At the SevenNet-l3i5 (machine-learned potential) level, SiGeO4 [F-43m, #216] shows an E_form of -2.1 eV atom⁻¹.

As measured, NbNaO3 (Pbcm) has a formation enthalpy of -1315.9 kJ/mol (298 K). According to r2SCAN, NbNaO3 [Amm2, #38] has an E_form of -2.8 eV atom⁻¹.

At the PET-MAD-S 1.6+D3(BJ) (machine-learned potential) level, a sheet of Sc2SeTe2 shows an E_form of -1.5 eV atom⁻¹.

According to PBEsol+D3(BJ), a sheet of CaCl2 has an E_form of -2.5 eV atom⁻¹.

According to LDA, GaInCu2O4 [P-6m2, #187] (2/2 superlattice) has an E_form of -1.4 eV atom⁻¹.

At the PBE level, Ga2InAlSb4 [P3m1, #156] (1/1 superlattice) shows an E_form of -0.1 eV atom⁻¹.

At the PBE+D3(BJ) level, a sheet of HfSeTe shows an E_form of -1.0 eV atom⁻¹.

According to WC, TiHfC2 [C2/m, #12] has an E_form of -1.0 eV atom⁻¹.